Calculated properties

Task: estimate the DD-RSH-CAM result for W on Zn's site in MgZn3Se4 in P-43m (an ordered alloy).
Answer: zero-phonon line (ZPL) for electron capture at q = +2 1.87 eV, relaxation energy for electron capture in charge state +2 0.43 eV, mean phonon energy ħω for electron capture at q = +2 25 meV, lower bound on the Huang–Rhys factor S for electron capture in charge state +2 17.2, classical activation energy for non-radiative electron capture by a centre of charge +2 1.21 eV and peak emission energy Eem for electron capture at charge +2 (if radiative) 1.44 eV

Task: estimate the r2SCAN with HSE06 band edges result for Pd_La in rhombohedral lanthanum aluminate.
Answer: zero-phonon line (ZPL) for electron capture at q = -1 2.75 eV, relaxation energy for electron capture in charge state -1 1.26 eV, mean phonon energy ħω for electron capture at q = -1 56 meV, classical activation energy for non-radiative electron capture by a centre of charge -1 0.44 eV and spectral width of the emission at T = 300 K (e⁻ capture, initial q = -1) 0.70 eV

Task: estimate the r2SCAN with HSE06 band edges + a polaron self-interaction correction result for W_Sn in zinc orthostannate in P4122.
Answer: ZPL position for hole capture by a center of charge +1 2.27 eV, lattice relaxation energy for hole capture by the +1 charge state 0.80 eV, average vibrational quantum for hole capture by a center of charge +1 69 meV, lower limit on the Huang–Rhys factor for hole capture by a center of charge +1 11.4, classical barrier for nonradiative hole capture in charge state +1 0.69 eV and luminescence band width at 300 K for capture of a hole by the defect with charge +1 0.59 eV

Task: estimate the DD-RSH-CAM result for Ge on Se's site in MgZn7Se8 in F-43m (an ordered alloy, on the 16e site with 4 Zn neighbours at a mean 2.47 Å).
Answer: ZPL position for hole capture by a center of charge -1 1.80 eV, lattice relaxation energy for hole capture by the -1 charge state 0.44 eV, average vibrational quantum for hole capture by a center of charge -1 23 meV, lower limit on the Huang–Rhys factor for hole capture by a center of charge -1 18.9, classical barrier for nonradiative hole capture in charge state -1 1.05 eV and vertical emission energy for radiative hole capture by the -1 state 1.36 eV